DFT results

crystal; symmetry; theory; remark; formation energy referenced to the C2 phases of YInSc2Al2N6 and YInSc2Ga2N6 [meV per atom]
monoclinic Y2In2Sc4AlGa3N12; C2; B3LYP; doubtful: it includes the strain energy of another functional's geometry; -5.188